RPBE gives an adsorbed Mo monomer on compressively strained Cu(111) (1.5%, biaxial) (remark: not checked against measurements) a lowest-barrier direction's hop activation energy of 0.017 eV.

PBE0-D3(BJ) on r²SCAN+rVV10 geometries gives the reaction Al-O + NH3 → Al-NH2 + H-O of one molecule with one Al-O bond in Al2O3 in the amorphous state (one bond selected for low ETS, r = 1.83 Å, CN(attacked Al) = 5 O, CN(leaving O) = 3 Al, θ(Al–O–Al) = 118° and 148° relative to the bond) (remark: the same calculation in r2SCAN+rVV10 missed its lab check on reaction energies; a learned potential made the glass; other bonds change too; the search is unsure in glasses with a metal; includes a lasting rearrangement of the glass) a reaction energy relative to the gas-phase molecule and the pristine glass (negative = exothermic) of -0.02 eV.

r²SCAN+rVV10 gives polar orthorhombic (Pca21) HfO2 with Ti on 12.5% of the cation sites (zero external stress, one Hf28Ti4O64 SQS supercell, one domain, index 1 for the long axis and 3 for the polar axis, pointing along P relative to fluorite) (remark: not checked against measurements) an elastic constant C11 of 337 GPa, an elastic constant C22 of 402 GPa, an elastic constant C33 of 391 GPa, an elastic constant C23 of 121 GPa, an elastic constant C13 of 83 GPa and an elastic constant C12 of 123 GPa.

r²SCAN+rVV10 predicts that the etch step *MoO + *F → MoOF(g) (the Mo is an adatom, and takes F from the terrace) on Mo(110) with its terrace covered by 0.9 F per nm² (A = 1.12 nm² per surface cell) (remark: not checked against measurements; a higher saddle may lie on the way) has a ΔE‡ of 0.33 eV and a reverse barrier height referenced to the adsorbed products of 0.62 eV.

PBE0-D3(BJ)//ωB97X-D3(BJ) predicts that the EI fragmentation Mo(C6H6)(CO)3 + e⁻ → [CO]⁺ + Mo(C6H6)(CO)2 + 2e⁻ (gas phase) (remark: not checked against measurements) has a thermodynamic threshold energy at 0 K of 16.34 eV.

transition-state theory on ωB97M-V//PBE0-D3(BJ) gives the gas-phase reaction Te(OEt)2 → TeH(OEt) + MeCHO (remark: not checked against measurements) a base-10 logarithm of the high-pressure limiting rate constant (in s⁻¹) at 200 °C of -7.6, a base-10 logarithm of the high-pressure limiting rate constant (in s⁻¹) at 300 °C of -3.9 and a base-10 logarithm of the high-pressure limiting rate constant (in s⁻¹) at 400 °C of -1.3.

HSE06-D3(BJ)//r²SCAN+rVV10 gives the reaction HfI3* + F* + HI(g) → HfI4* + HF(g) at a top Hf atom (originally bonded to 6 F) on HfF4(100) (1.52 nm² cell) (remark: not checked against measurements) a ligand uptake energy (negative = exothermic) of 0.89 eV.

r²SCAN+rVV10 predicts that a top Hf atom (originally bonded to already come out onto the surface, 6.3 Å from its site, and has 6 F) carrying 3 CH3COO (the surface has 3 F fewer) on fluorinated monoclinic HfO2(-111) surface at a F coverage of 18.3 nm⁻² (1.31 nm² supercell with the surface rebuilt) (remark: includes a rearrangement of the surface; the surface has many rebuilt forms, and lower ones may exist; the surface is metastable, as it has a lower form) has a Bader charge of the Hf atom of 2.85 e, a summed ligand Bader charge of -1.91 e, an outward movement of the Hf atom of -0.04 angstrom, a shortest Hf–surface bond length of 2.05 angstrom and a number of remaining Hf–surface bonds of 2.

r²SCAN+rVV10//rev-vdW-DF2 gives HfNI2 adsorbed on the Hf/N-terminated HfN(100) surface (remark: the same calculation in rev-vdW-DF2 missed its lab check; the program warned about an electronic state) a ΔE_form (ref. Hf(s), HI(g), NH3(g), H2(g)) of -6.15 eV.

CCSD(T)//ωB97X-D3(BJ) gives the gas-phase dissociative electron attachment e⁻ + SiMe(NEt2) → Si(NEt2)⁻ + CH3 (remark: not checked against measurements; a ground state's spin is unsure) a thermodynamic threshold energy at 0 K of 2.92 eV.

DFT (r2SCAN) gives bulk GaN (P63mc) in which selenium occupies 2.78% of the nitrogen positions (impurity density 1.2×10²¹ cm⁻³) (periodic neutral impurities, r2SCAN lattice of the undoped host, spin-orbit coupling neglected) (remark: the same calculation in HSE06 missed its lab check) a height of the Fermi level above the valence band top of 3.617 eV, an optical band gap widening of 1.479 eV, an electron optical effective mass of 0.469 m₀ and an ωp (unscreened) of 1.89 eV.

DFT (r2SCAN) predicts that an O atom (bonded to 2 In and 1 Ga; 3.82 Å from the defect) at interstitial H (charge +1; as a hydroxyl; nearest metals Zn at 2.4 Å, Ga at 2.5 Å, Ga at 2.6 Å, In at 2.8 Å and In at 3.0 Å) in amorphous InGaZnO4 of low density (4.75 g/cm³) (remark: such values missed their lab check; a learned potential made the glass; includes a lasting rearrangement of the glass) has a ¹⁷O quadrupole coupling C_Q (eQV_zz/h) of 4.73 MHz and a quadrupolar asymmetry parameter ηQ of 0.43.